{"compound": "NbAs", "space_group": "I41md", "system": "free-standing 2.95 nm thick (001) film, 20 atomic layers, unlike faces with the top one Nb-terminated, with 8.3 N atoms/nm² adsorbed in an ordered layer on the top face, 300 K, current along the less conductive in-plane <100> axis", "method": "r²SCAN", "remark": "not checked against measurements; for the clean film: magnetic here, unlike the bulk, perhaps spuriously", "ballistic conductance normalized to the clean-film value in the same crystallographic direction": 1.11}